Simulation summary

* the aqueous cleavage of the Hf-N bond of Hf(OH)3-NHHf(OH)3 (a cluster model of the oxidised surface of a nitride of Hf) by H2O2 (keeping its O-O bond), 3 further explicit waters, etchant at 1 mol/L, a path on which the metal first binds the new group: ωB97M-V/SMD//B3LYP-D4 (remark: this method missed its lab check; the change with temperature is unreliable; the metal has fewer neighbors than in many solids, so may react far more easily than its film; the metal may hold too few waters; ωB97M-V's barriers on metals are below measured ones; forms with a further bridge, which can be much lower, were left out) largest free energy barrier at 80 °C measured from the reactants or any preceding minimum 68.9 kJ mol⁻¹, lg(k/s⁻¹) per bond from Eyring theory at 80 °C and c(etchant) = 1 mol/L 2.7
* adlayer of RuCp on Al/Ru-terminated RuAl(110), in-plane cell area 1.01 nm²: rev-vdW-DF2 work function Φ at 3.9 nm⁻² 3.85 eV, average Bader charge per adsorbate at a coverage of 3.9 nm⁻² -0.40 e
* β-phase ZrF₄(100), ligand transfer F* + SOCl2 → Cl* + SOFCl, which hands Cl to a top Zr atom (originally bonded to 6 F), surface area of 1.54 nm² per cell: transition-state theory on rev-vdW-DF2//r2SCAN+rVV10 (remark: r2SCAN+rVV10 missed its lab check on barriers; a higher saddle may lie on the way; a lower path may exist) log10 of the rate per vacant site in s⁻¹ for barrier crossing from the gas phase, 1 Torr and 150 °C -3.4, log10 of the rate per vacant site in s⁻¹ for barrier crossing from the gas phase, 1 Torr and 250 °C -2.7, log10 of the rate per vacant site in s⁻¹ for barrier crossing from the gas phase, 1 Torr and 350 °C -2.2, base-10 logarithm of the forward rate constant in s⁻¹ at 150 °C, with the adsorbed state as the initial state 1.1, base-10 logarithm of the forward rate constant in s⁻¹ at 250 °C, with the adsorbed state as the initial state 3.3, base-10 logarithm of the forward rate constant in s⁻¹ at 350 °C, with the adsorbed state as the initial state 4.9
* intermediate in the aqueous cleavage of the Si-O bond of Si(CH3)(OH)2-OSiH3 (a cluster model of a low-k organosilicate) by F⁻, 4 further explicit waters, etchant at 1 mol/L, associative path; at this point: adduct: ωB97M-V/SMD//B3LYP-D4 Wiberg bond index of the Si–O bond to the leaving group 0.50, IAO atomic charge at the Si centre 1.80 e, q_IAO(leaving O) -1.03 e, WBI(Si–F, new bond) 0.44
* amorphous In-Ga-O with In:Ga = 1:5, 60 Ga atoms, melt-quench model no. 5, without defects: HSE06 on r2SCAN geometries (remark: such values missed their lab check; a learned potential made the glass) average absolute nuclear quadrupole coupling constant C_Q of ⁷¹Ga across all sites 18.1 MHz, average absolute nuclear quadrupole coupling constant (C_Q) of ⁷¹Ga for the 34 sites with 4-fold oxygen coordination 17.8 MHz, average absolute nuclear quadrupole coupling constant (C_Q) of ⁷¹Ga for the 25 sites with 5-fold oxygen coordination 17.7 MHz
* NH₂/NH-terminated β-Si₃N₄(0001) with 6.0 NH₂ nm⁻² and 6.0 NH nm⁻², Cl atom (in Cl5H5HfN3Si2; bonded to Si; Cl-Si 2.35 Å) of the adsorbed product of the step Hf-N-H* + Si2Cl6 → Hf-N-Si(SiCl3)Cl2* + HCl (earlier: HfCl4 binds at N-H and loses Cl as HCl, then NH3 replaces the grafted group's Cl with NH2, releasing HCl (three times); SiCl3 = trichlorosilyl), 0.67 nm⁻² coverage: HSE06 ΔSCF on r2SCAN+rVV10 geometries (remark: not checked against measurements; the product may have lower forms) Cl 2p3/2 binding energy minus that of Cl bonded to Si in gaseous Si₂Cl₆ -5.26 eV
* amorphous Ta2O5 with 4.7 OH per nm², surface O atom (bonded to H and Ta, and to Hf of the adsorbate; level with the adsorbate-free surface's top heavy atom) beside reacted Hf(NMe2)4 (turned into C8H26HfN4 (with H2 from the slab, on O)), coverage 0.79 per nm²: r2SCAN on r2SCAN+rVV10 geometries (remark: one small patch, and a learned potential made the glass; the surface is metastable, as it has a lower form; other products may be lower) Bader charge on O in the ground state -1.29 e, Bader charge of O with the core hole (hole charge included) -0.85 e
* H/Si(001)-(2×1) surface subjected to −3.0% in-plane biaxial strain, neutral In atom on Si's site, in-plane supercell area of 2.22 nm²: r2SCAN+rVV10 (remark: this method missed its lab check) surface segregation energy from the 9th to the 6th atomic layer, negative if favored -0.01 eV, segregation energy from the ninth atomic layer to the top atomic layer, with that site's H gone to the gas as ½ H2 (negative if favourable) -0.52 eV
* Mo₃Al (Pm3̄n, #223), Cr₃Si-type phase, under pure shear stress on (001) along [110]: DFT-r2SCAN E_strain at shear strain γ = 21% 214.2 meV per atom, E_strain at shear strain γ = 24.5% 282.7 meV per atom, E_strain at shear strain γ = 28% 356.2 meV per atom, E_strain at shear strain γ = 31.5% 432.1 meV per atom, E_strain at shear strain γ = 35% 508.1 meV per atom, E_strain at shear strain γ = 38.5% 580.6 meV per atom
* gaseous ReOCl, name: chlorooxorhenium: binary-encounter-Bethe (BEB) theory on G0W0 levels//ωB97X-D3(BJ) (remark: not checked against measurements) electron collisional ionisation rate coefficient in a Maxwellian plasma with kT_e = 2 eV 4.1e-16 m³/s, electron collisional ionisation rate coefficient in a Maxwellian plasma with kT_e = 3 eV 2.9e-15 m³/s, electron collisional ionisation rate coefficient in a Maxwellian plasma with kT_e = 5 eV 1.7e-14 m³/s, electron collisional ionisation rate coefficient in a Maxwellian plasma with kT_e = 10 eV 7.9e-14 m³/s
* clean Si(111)-(2×2) adatom–rest-atom surface, surface Si atom (bonded to 3 Si, and to C of the adsorbate; 0.2 Å above the adsorbate-free surface's top heavy atom) beside reacted GaMe3 (split into C2H6Ga (on Si) and CH3 (on Si)), 0.65 nm⁻² coverage: r2SCAN+rVV10 (remark: the real surface's full reconstruction is left out; other products may be lower) bonded Si–Si distance 2.47 Å, Si(surface)-C(adsorbate) bond distance 1.88 Å
* otherwise clean InP(110) surface, reaction SH* → S* + H* (decomposition of an adsorbed fragment; the group's H moves to a surface P atom that is three or more bonds from its site, and its S atom bonds to a surface In atom that is two bonds from its site) at two bonded surface atoms (In-SH and P-H), A = 1.47 nm² per surface cell: RPBE//r2SCAN+rVV10 (remark: r2SCAN+rVV10 missed its lab check on barriers) energy barrier measured from the start of the path 0.61 eV, reverse barrier (largest rise from a minimum to a saddle) 0.05 eV
* Si-rich a-SiN:H with 13 at.% H (Si₅₂N₅₆H₁₆ model), one triplet O2 molecule, lowest-energy site in one cell, centered 2.57 Å from the nearest atom of the pristine glass, shortest contact O–H 2.53 Å: PBE0-D3(BJ) on r2SCAN+rVV10 geometries (remark: not checked against measurements; the glass is a bond-switching model; the search can miss sites where the gas takes an electron or reacts) binding energy of the dissolved species in the host (free gas as zero, negative if bound) -0.17 eV
* HfO₂ (monoclinic, (010) orientation) between TiN(001) electrode layers, Hf atom (bonded to 4 O at 2.04 to 2.17 Å, 1 C at 2.07 Å and 1 N at 2.32 Å; bonded to the added C; 2.3 Å into the monoclinic HfO2(010) from the electrode's outer plane) at interstitial C (2.1 Å into the monoclinic HfO2(010) from the electrode's outer plane) in a stack: LAK ΔSCF on r2SCAN geometries (remark: atoms' shifts narrowly missed their lab check; one small model of the interface; the stack has a lower, rebuilt form; includes a wider rearrangement of the stack; atoms move off their sites; without the defect, a final state screened by an electron from the metal, up to 1 eV under the poorly screened one; the frozen core made Hf's shifts 21% too large in test molecules) Hf 4f binding energy shift with respect to the same atom without the defect -0.41 eV
* a-SiO₂ with 4.1 surface OH sites per nm², band of the C-C stretch of CH3 bonded to C (mixed with the N-C stretch of CH2 bonded to C and N; the lower in wavenumber of 2 such; one mode per cell) at the reacting site after the step O-H* + (O)2Hf(NEtMe)2* → (O)3Hf(NEtMe)* + HNEtMe (earlier: Hf(NEtMe)4 binds at O-H and loses NEtMe as HNEtMe, then the grafted group loses NEtMe as HNEtMe to another O-H), in-plane cell area of 1.5 nm²: r2SCAN+rVV10 (remark: one small patch, and a learned potential made the glass; the product may have lower forms) mean bond distance of the stretching bonds 1.522 Å, axial component of the bond's Cartesian interatomic force constant 18.0 eV/Å², share of the assigned vibration in the band 28 %
* substitutional Pd at the W site 3.1 Å below the Si-terminated (112) surface of tetragonal WSi₂: rev-vdW-DF2 Pd z-coordinate relative to the top atoms of the clean slab (positive towards vacuum) -3.27 Å, off-site displacement of Pd 0.13 Å, Pd–Si NN distance 2.54 Å, Bader charge of the palladium atom -0.65 e, Δr_max (host atoms) 0.26 Å
* bare (110)-oriented molybdenum surface, N atom (bonded to 3 C and Al) of intact adsorbed AlH3(NMe3), 0.89 nm⁻² coverage: r2SCAN on r2SCAN+rVV10 geometries (remark: at best metastable, as a reacted form is lower) Bader charge on N in the ground state -1.30 e
* bare monoclinic HfO2(001), N atom (bonded to N, and to O and Hf of the surface) of intact adsorbed N2O, coverage 0.95 per nm²: PBEsol ΔSCF on r2SCAN+rVV10 geometries (remark: its lab check passed, but had no case like this; the surface is metastable, as it has a lower form; less sure, as electrons probably drifted into a level that the hole pulls down) N 1s BE (vs. E_vac of the adsorbate-free surface, one-point calibration to experiment) 406.97 eV
* the first transition state in the aqueous cleavage of the Sc-N bond of Sc(OH)2(H2O)-NHSc(OH)2(H2O) (a cluster model of ScN) by H3PO4, 3 further explicit waters, etchant at 1 mol/L, a path on which the metal first binds the new group; at this point: Sc-O forms: B3LYP-D4/C-PCM magnitude of the imaginary wavenumber 88 cm⁻¹
* WC (P6̄m2, #187), point defect Sn_W: PBEsol on r2SCAN geometries (remark: not checked against measurements) Sn impurity formation energy, referenced to bulk Sn and bulk W 5.89 eV
* exchange reaction Mo(CH₃)₂F₄(g) + Al(CH₃)₃(g) → Mo(CH₃)₃F₃(g) + Al(CH₃)₂F(g): transition-state theory with Eckart tunneling on PW6B95-D3(BJ)//ωB97X-D3(BJ) (remark: not checked against measurements; a lower saddle may exist; overstated, as the saddle lies below the reactants; the pair may be trapped as a complex) log₁₀ of the rate coefficient in cm³ molecule⁻¹ s⁻¹ at 100 °C in the high-pressure limit -11.4, log₁₀ of the rate coefficient in cm³ molecule⁻¹ s⁻¹ at 200 °C in the high-pressure limit -12.4, log₁₀ of the rate coefficient in cm³ molecule⁻¹ s⁻¹ at 300 °C in the high-pressure limit -12.9, log₁₀ of the rate coefficient in cm³ molecule⁻¹ s⁻¹ at 400 °C in the high-pressure limit -13.3
* Al-substituted rutile TiO₂ (8-f.u. supercell, 2 Al_Ti, 1 oxygen vacancy), lowest arrangement found, (110) film strained 50% of the way to the lattice of IrO2, space group Cm: DFT (LDA) (remark: not checked against measurements; the film keeps a shear from its dopants' order) basal-parameter misfit strain imposed on the film plane (+ tensile, − compressive) -0.71 %, in-plane misfit strain from the c lattice constant (tensile positive) 3.63 %
* distorted form of the adsorbate-free c-TaN(100) surface, surface Ta atom (bonded to 5 N, and to C of the adsorbate; 0.6 Å below the adsorbate-free surface's top heavy atom) beside intact adsorbed Pt(MeCp)Me3, 0.65 nm⁻² coverage: r2SCAN on r2SCAN+rVV10 geometries (remark: the thin slab distorts; the surface is metastable, as it has a lower form; partly dissociated, with a bond stretched by over 18%) Bader charge on Ta in the ground state 2.00 e, Bader charge of Ta with the core hole (hole charge included) 1.48 e
* gaseous SiH3(SiMe3), name: (trimethylsilyl)silane: binary-encounter-Bethe (BEB) theory on G0W0 levels//ωB97X-D3(BJ) (remark: not checked against measurements) peak position of the electron-impact ionization cross section 64 eV
* bare AlN(10-10), C atom (bonded to 3 H and C; one of 2 alike) of intact adsorbed Ru(EtCp)2, coverage 0.59 per nm²: HSE06 ΔSCF on r2SCAN+rVV10 geometries (remark: its lab check passed, but had no case like this; partly dissociated, with a bond stretched by over 18%) C 1s BE (vs. E_vac of the adsorbate-free surface, one-point calibration to experiment) 290.29 eV
* TaB₂ (P6/mmm, #191), vacancy-assisted cadmium migration, on the Ta sublattice, in a pair with one Ta vacancy: DFT-r2SCAN (remark: not checked against measurements; the ideal crystal is unstable in this method; a structure wasn't relaxed in its final electronic state; activation energies built on it missed their lab check) in-plane migration barrier, (001) plane 6.02 eV, upper limit on the migration energy for diffusion in all three dimensions 8.06 eV, maximum saddle-point energy of the dopant-moving jumps, with the lowest dopant–vacancy pair as zero 0.61 eV
* cleavage of Si-O in Si(CH₂OH)(OH)₂-OSiH₃ by the HF/H₃O⁺ pair in water, Si(CH₂OH)(OH)₂-OSiH₃ being a cluster model of either a low-k film or a silane monolayer, 1 M pre-complexed etchant, +3 explicit H2O, associative route: ωB97M-V/SMD//B3LYP-D4 (remark: this method missed its lab check) G(reactant complex) − G(separated reactants) at 25 °C 11.7 kJ mol⁻¹, ΔG‡(TS1) vs. separated reactants (Si–F formation + H transfer, 25 °C) 47.3 kJ mol⁻¹, Gibbs energy change from the separated reactants to the first intermediate (adduct) at 25 °C 40.6 kJ mol⁻¹, ΔG of the second intermediate vs. separated reactants (adduct, 25 °C) 24.0 kJ mol⁻¹, Gibbs energy ΔG of the post-reactive complex relative to the reactants at infinite separation (25 °C) 8.8 kJ mol⁻¹
* otherwise H-passivated Ge(001)-2×1 surface, reaction C2H5* → H* + C2H4(g) (β-hydride elimination; the group's β H atom goes to the Ge atom that bore the alkyl) at the two atoms of one dimer (Ge-C2H5 and Ge-H), A = 2.56 nm² per surface cell: r2SCAN+rVV10 (remark: not checked against measurements; a lower path may exist; other bonds change too) activation energy E_a 3.44 eV, reverse barrier height with respect to the products in their adsorbed state 0.86 eV
* 4H-SiC, F_C-V_C associate, kk configuration on C sites, total magnetic moment 0 μ_B for q = +1 and 1 μ_B for q = 0, metastable configuration for q = +1: DFT-r2SCAN (remark: other motions may carry the capture; the carrier moves to other atoms on the way, and a lower barrier may exist; one vibration describes it poorly; such barriers missed their lab check, and real ones can be far lower) Marcus barrier height for electron trapping at the defect with charge +1 0.11 eV
* ZrC (Fm3̄m, #225), vacancy-assisted rhodium migration, on the Zr sublattice, in a pair with one Zr vacancy: DFT-r2SCAN Bader charge of Rh in the lowest-energy configuration -0.03 e, magnetic moment of Rh in the lowest-energy state 0 Bohr magnetons, ΔV_rel (ground state) -7.9 Å³, shortest Rh-C distance in the lowest-energy state 2.14 Å
* amorphous In-Ga-Zn-O (In:Ga:Zn = 1:3:2), Zn atom (bonded to 4 O; 3.98 Å from the defect) at an O vacancy holding one H (charge -1; as H on metal; the missing O was bonded to 2 Ga and 2 Zn; nearest metals Ga at 1.8 Å, Zn at 2.2 Å, Ga at 2.4 Å, Zn at 3.3 Å and Ga at 3.6 Å): LAK on r2SCAN geometries (remark: such values missed their lab check; a learned potential made the glass; metals trap two of the electrons, and in HSE06 such forms are almost never as stable as charge +1) ⁶⁷Zn quadrupolar coupling constant C_Q 24.7 MHz
* product-side complex on the gas-phase ligand-exchange pathway from NiCl₂ + Al(C₂H₅)₃ to Ni(C₂H₅)Cl + Al(C₂H₅)₂Cl, on the triplet surface: ωB97X-D3(BJ) relative entropy at 298 K and 1 bar (vs. separated reactants) -151.8 J/(mol K), Cl–Al bond length (additional bond between the reactants) 2.30 Å, Mayer bond order (MBO) of the additional Cl–Al bond linking the reactants 0.60, Hirshfeld charge of the first reactant fragment 0.06 e, total spin population on the atoms of the first reactant 1.72